Compound, Space group, Theory, Hydrostatic bulk modulus [GPa]
silver scandium hafnium sulfide Ag3Sc3HfS8, "C2/m, No. 12", r²SCAN, 10.1
calcium platinum iridium oxide Ca2PtIrO6, "C2/m, No. 12", r²SCAN, 173